rhombohedral Cu₄Ag₂Ni(112̄0) slab in R3m, No. 160, 5.3 Å thin film
functional: r2SCAN
mean nearest-neighbor separation: 2.463 Å
slab thickness between the outermost nuclei: 4.511 Å
smallest interatomic separation: 2.315 Å

hexagonal MnFrBr₃(101̄0) slab in P6₃/mmc, No. 194, 13.2 Å thin film
functional: HSE06
remark: not the ground state
mean nearest-neighbor separation: 2.916 Å
slab thickness between the outermost nuclei: 11.09 Å
smallest interatomic separation: 2.668 Å

monoclinic Mn₂Ca₂P₂N(010) slab in C2/m, No. 12, 7.4 Å thin film
functional: PBEsol
mean nearest-neighbor separation: 2.082 Å
slab thickness between the outermost nuclei: 5.655 Å
smallest interatomic separation: 1.728 Å

monoclinic La₂NSeF(110) slab in C2/m, No. 12, 3.8 Å thin film
functional: HSE06
mean nearest-neighbor separation: 2.352 Å
slab thickness between the outermost nuclei: 3.515 Å
smallest interatomic separation: 2.094 Å

rhombohedral SnAlS₂(112̄0) slab in R3̄m, No. 166, 8.6 Å thin film
functional: r2SCAN
mean nearest-neighbor separation: 2.416 Å
slab thickness between the outermost nuclei: 7.340 Å
smallest interatomic separation: 2.254 Å

monoclinic AlZnLa(001) slab in C2/m, No. 12, 10.9 Å thin film
functional: r2SCAN
mean nearest-neighbor separation: 2.804 Å
slab thickness between the outermost nuclei: 8.724 Å
smallest interatomic separation: 2.617 Å

tetragonal Al₂CuAgS₄(100) slab in I4̄2m, No. 121, 13.3 Å thin film
functional: r2SCAN
mean nearest-neighbor separation: 2.258 Å
slab thickness between the outermost nuclei: 13.67 Å
smallest interatomic separation: 2.077 Å

monoclinic ZnCdSeTe(010) slab in Cc, No. 9, 17.2 Å thin film
functional: HSE06
mean nearest-neighbor separation: 2.554 Å
slab thickness between the outermost nuclei: 15.89 Å
smallest interatomic separation: 2.418 Å

orthorhombic Zn₂Ni₃La(110) slab in Cmcm, No. 63, 18.4 Å thin film
functional: r2SCAN
mean nearest-neighbor separation: 2.489 Å
slab thickness between the outermost nuclei: 17.70 Å
smallest interatomic separation: 2.270 Å

tetragonal RuRb₂Cl₄Br₂(100) slab in I4/mmm, No. 139, 10.7 Å thin film
functional: r2SCAN
mean nearest-neighbor separation: 2.622 Å
slab thickness between the outermost nuclei: 10.48 Å
smallest interatomic separation: 2.314 Å

cubic AuHf₄S₈(001) slab in F4̄3m, No. 216, 5.2 Å thin film
functional: PBEsol
mean nearest-neighbor separation: 2.424 Å
slab thickness between the outermost nuclei: 2.942 Å
smallest interatomic separation: 2.405 Å

Sr2PdCuAs4 in Amm2, (010) surface, 11.0 Å film
functional: r2SCAN
mean nearest-neighbor separation: 2.650 Å
slab thickness between the outermost nuclei: 9.250 Å
smallest interatomic separation: 2.389 Å

tetragonal PdIrNb₂(110) slab in P4/mmm, No. 123, 4.0 Å thin film
functional: r2SCAN
mean nearest-neighbor separation: 2.616 Å
slab thickness between the outermost nuclei: 1.925 Å
smallest interatomic separation: 2.614 Å

FePt3 in I4/mmm, (100) surface, 3.9 Å film
functional: r2SCAN
mean nearest-neighbor separation: 2.573 Å
slab thickness between the outermost nuclei: 1.866 Å
smallest interatomic separation: 2.565 Å

Al₂Cr, (001)-cut slab, ≈12 Å thick, Al → Mg substitution at the outermost Al sites
functional: PBEsol
mean nearest-neighbor separation: 2.610 Å
thickness between the outermost atoms: 10.74 Å
substituent–host nearest-neighbor distance in the film: 2.829 Å

hexagonal GaCoY(101̄0) slab in P6̄2m, No. 189, 11.9 Å thin film
functional: r2SCAN
mean nearest-neighbor separation: 2.598 Å
slab thickness between the outermost nuclei: 10.60 Å
smallest interatomic separation: 2.497 Å

trigonal Pd₃Co₃Fe₂(112̄0) slab in P3m1, No. 156, 5.3 Å thin film
functional: PBEsol
mean nearest-neighbor separation: 2.396 Å
slab thickness between the outermost nuclei: 4.216 Å
smallest interatomic separation: 2.296 Å

orthorhombic YbNi(010) slab in Pnma, No. 62, 7.8 Å thin film
functional: PBEsol
mean nearest-neighbor separation: 2.533 Å
slab thickness between the outermost nuclei: 5.888 Å
smallest interatomic separation: 2.275 Å

cubic GaCoRuZr(110) slab in F4̄3m, No. 216, 4.3 Å thin film
functional: r2SCAN
mean nearest-neighbor separation: 2.488 Å
slab thickness between the outermost nuclei: 2.432 Å
smallest interatomic separation: 2.451 Å

hexagonal hafnium lead carbide (Hf₂PbC) in P6₃/mmc, No. 194, (112̄0) surface, 5.0 Å thin film
functional: r2SCAN
mean nearest-neighbor separation: 2.385 Å
slab thickness between the outermost nuclei: 3.330 Å
smallest interatomic separation: 2.137 Å

trigonal Ga₃AuSc₂(112̄0) slab in P3m1, No. 156, 6.5 Å thin film
functional: r2SCAN
mean nearest-neighbor separation: 2.683 Å
slab thickness between the outermost nuclei: 4.857 Å
smallest interatomic separation: 2.538 Å

BaCuBi in I41md, (110) surface, 6.6 Å film
functional: r2SCAN
mean nearest-neighbor separation: 2.807 Å
slab thickness between the outermost nuclei: 5.126 Å
smallest interatomic separation: 2.562 Å

wolframite-type scandium tantalate(110) slab in P2/c, No. 13, 7.3 Å thin film
functional: HSE06
mean nearest-neighbor separation: 1.879 Å
slab thickness between the outermost nuclei: 6.187 Å
smallest interatomic separation: 1.841 Å

tetragonal ZnNbTi₂(100) slab in I4/mmm, No. 139, 3.9 Å thin film
functional: r2SCAN
mean nearest-neighbor separation: 2.671 Å
slab thickness between the outermost nuclei: 1.857 Å
smallest interatomic separation: 2.655 Å